Crystal & Case & Method & Remark & Energy of formation [eV per atom] & measured \\
\hline
8H-SiC & started as P63mc (form 1) & DFT-PBE & doubtful: it includes the strain energy of another functional's geometry & -0.23 & SiC (β, F-43m): formation enthalpy -65.27 kJ/mol (298.15 K) \\